DFT results

Q: What does HSE06 with spin–orbit coupling give for negative charge carriers (e⁻) in SnAlSe$_{2}$ (I4/mcm)?
A: The highest power factor over relaxation time (300 K) is 0.19 ×10¹⁰ W/(m K² s), the highest power factor over relaxation time (600 K) is 0.34 ×10¹⁰ W/(m K² s) and the highest power factor over relaxation time (900 K) is 0.67 ×10¹⁰ W/(m K² s).

Q: What does r2SCAN with spin–orbit coupling give for electrons in Li3PrBi2 (P-3m1) (remark: The undoped crystal's own electrons and holes change the coefficient by 10 μV/K or more up to 10²¹ per cm³ at 300 K, up to 10²¹ at 600 K and up to 10²¹ at 900 K, and the second set's often at heavier doping and lower temperature too. Those values hang on the overlap, and on giving electrons and holes the same relaxation time. r2SCAN can close a real gap. In the DFT code and without spin-orbit coupling, HSE06 gives these bands no gap)?
A: The highest power factor over relaxation time (300 K) is 7.7 ×10¹⁰ W/(m K² s), the highest power factor over relaxation time (600 K) is 22 ×10¹⁰ W/(m K² s) and the highest power factor over relaxation time (900 K) is 36 ×10¹⁰ W/(m K² s).

Q: What does HSE06 with spin–orbit coupling give for hole transport in PbTe$_{2}$ (Pa$\bar{3}$)?
A: The highest power factor over relaxation time (300 K) is 2.1 ×10¹⁰ W/(m K² s), the highest power factor over relaxation time (600 K) is 6.8 ×10¹⁰ W/(m K² s) and the highest power factor over relaxation time (900 K) is 13 ×10¹⁰ W/(m K² s).

Task: estimate the r2SCAN with spin–orbit coupling result for holes in Sr3GeO5 (P4/ncc).
Answer: highest power factor over relaxation time (300 K) 44 ×10¹⁰ W/(m K² s), highest power factor over relaxation time (600 K) 56 ×10¹⁰ W/(m K² s) and highest power factor over relaxation time (900 K) 58 ×10¹⁰ W/(m K² s)

Q: What does r2SCAN with spin–orbit coupling give for hole transport in SnGaBaH (P3m1) (remark: The undoped crystal's own electrons and holes change the coefficient by 10 μV/K or more up to 10¹⁸ per cm³ at 600 K and up to 10¹⁹ at 900 K, and the second set's often at heavier doping and lower temperature too. Those values hang on the gap, and on giving electrons and holes the same relaxation time. r2SCAN usually makes a gap too narrow. HSE06 gives these bands a gap of 0.69 eV)?
A: The highest power factor over relaxation time (with a coefficient of at least 100 microvolt per K, 300 K) is 2.0 ×10¹⁰ W/(m K² s), the highest power factor over relaxation time (with a coefficient of at least 100 microvolt per K, 600 K) is 11 ×10¹⁰ W/(m K² s) and the highest power factor over relaxation time (with a coefficient of at least 100 microvolt per K, 900 K) is 31 ×10¹⁰ W/(m K² s).

Q: What does HSE06 with spin–orbit coupling give for electrons in K5CuSb2 (R-3m)?
A: The highest power factor over relaxation time (300 K) is 10 ×10¹⁰ W/(m K² s), the highest power factor over relaxation time (600 K) is 29 ×10¹⁰ W/(m K² s) and the highest power factor over relaxation time (900 K) is 43 ×10¹⁰ W/(m K² s).

Q: What does r2SCAN with spin–orbit coupling give for hole transport in SnLaF$_{7}$ (P2$_{1}$/c) (remark: The holes are so heavy that they may hop rather than move in bands, which the calculation assumes)?
A: The highest power factor over relaxation time (300 K) is 3.0 ×10¹⁰ W/(m K² s), the highest power factor over relaxation time (600 K) is 2.8 ×10¹⁰ W/(m K² s) and the highest power factor over relaxation time (900 K) is 3.2 ×10¹⁰ W/(m K² s).

Task: estimate the r2SCAN with spin–orbit coupling result for electrons in β-BaZn2As2 (I4/mmm) (remark: The undoped crystal's own electrons and holes change the coefficient by 10 μV/K or more up to 10¹⁹ per cm³ at 300 K, up to 10¹⁹ at 600 K and up to 10²⁰ at 900 K, and the second set's often at heavier doping and lower temperature too. Those values hang on the overlap, and on giving electrons and holes the same relaxation time. r2SCAN can close a real gap. HSE06 gives these bands a gap of 0.27 eV).
Answer: highest power factor over relaxation time (with a coefficient of at least 100 microvolt per K, 300 K) 2.6 ×10¹⁰ W/(m K² s), highest power factor over relaxation time (with a coefficient of at least 100 microvolt per K, 600 K) 7.0 ×10¹⁰ W/(m K² s) and highest power factor over relaxation time (with a coefficient of at least 100 microvolt per K, 900 K) 13 ×10¹⁰ W/(m K² s)

Task: estimate the r2SCAN with spin–orbit coupling result for negative charge carriers (e⁻) in ZrSrTeO$_{6}$ (P$\bar{3}$1c).
Answer: highest power factor over relaxation time (300 K) 7.4 ×10¹⁰ W/(m K² s), highest power factor over relaxation time (600 K) 17 ×10¹⁰ W/(m K² s) and highest power factor over relaxation time (900 K) 24 ×10¹⁰ W/(m K² s)

Q: What does r2SCAN with spin–orbit coupling give for hole transport in ZrSr$_{2}$BaO$_{5}$ (Immm)?
A: The highest power factor over relaxation time (300 K) is 29 ×10¹⁰ W/(m K² s), the highest power factor over relaxation time (600 K) is 48 ×10¹⁰ W/(m K² s) and the highest power factor over relaxation time (900 K) is 54 ×10¹⁰ W/(m K² s).

Q: What does HSE06 with spin–orbit coupling give for hole transport in AlIn$_{2}$P$_{3}$ (I$\bar{4}$m2)?
A: The highest power factor over relaxation time (with a coefficient of at least 100 microvolt per K, 300 K) is 8.9 ×10¹⁰ W/(m K² s) and the highest power factor over relaxation time (with a coefficient of at least 100 microvolt per K, 600 K) is 36 ×10¹⁰ W/(m K² s).

Q: What does HSE06 with spin–orbit coupling give for negative charge carriers (e⁻) in VBa$_{2}$O$_{2}$F$_{5}$ (P$\bar{1}$) (remark: The electrons are so heavy that they may hop rather than move in bands, which the calculation assumes)?
A: The highest power factor over relaxation time (300 K) is 1.7 ×10¹⁰ W/(m K² s), the highest power factor over relaxation time (600 K) is 1.1 ×10¹⁰ W/(m K² s) and the highest power factor over relaxation time (900 K) is 0.95 ×10¹⁰ W/(m K² s).

Task: estimate the HSE06 with spin–orbit coupling result for hole transport in platinum(IV) selenide (R$\bar{3}$m).
Answer: highest power factor over relaxation time (300 K) 5.9 ×10¹⁰ W/(m K² s), highest power factor over relaxation time (600 K) 17 ×10¹⁰ W/(m K² s) and highest power factor over relaxation time (900 K) 28 ×10¹⁰ W/(m K² s)

Task: estimate the r2SCAN with spin–orbit coupling result for hole transport in SnCuLa$_{3}$S$_{7}$ (P6$_{3}$).
Answer: highest power factor over relaxation time (300 K) 6.4 ×10¹⁰ W/(m K² s), highest power factor over relaxation time (600 K) 7.4 ×10¹⁰ W/(m K² s) and highest power factor over relaxation time (900 K) 7.1 ×10¹⁰ W/(m K² s)

Task: estimate the r2SCAN with spin–orbit coupling result for hole transport in Sr$_{6}$N$_{2}$Te$_{3}$ (I4/mmm) (remark: The undoped crystal's own electrons and holes change the coefficient by 10 μV/K or more up to 10¹⁸ per cm³ at 900 K, and the second set's often at heavier doping and lower temperature too. Those values hang on the gap, and on giving electrons and holes the same relaxation time. r2SCAN usually makes a gap too narrow. HSE06 gives these bands a gap of 1.59 eV).
Answer: highest power factor over relaxation time (300 K) 14 ×10¹⁰ W/(m K² s), highest power factor over relaxation time (600 K) 29 ×10¹⁰ W/(m K² s) and highest power factor over relaxation time (900 K) 42 ×10¹⁰ W/(m K² s)

Q: What does r2SCAN with spin–orbit coupling give for hole transport in RhTeCl (C2/m) (remark: The undoped crystal's own electrons and holes change the coefficient by 10 μV/K or more up to 10¹⁸ per cm³ at 600 K and up to 10¹⁹ at 900 K, and the second set's often at heavier doping and lower temperature too. Those values, of which some even have their sign reversed, hang on the gap, and on giving electrons and holes the same relaxation time. r2SCAN usually makes a gap too narrow. HSE06 gives these bands a gap of 1.63 eV)?
A: The highest power factor over relaxation time (300 K) is 14 ×10¹⁰ W/(m K² s), the highest power factor over relaxation time (600 K) is 30 ×10¹⁰ W/(m K² s) and the highest power factor over relaxation time (900 K) is 40 ×10¹⁰ W/(m K² s).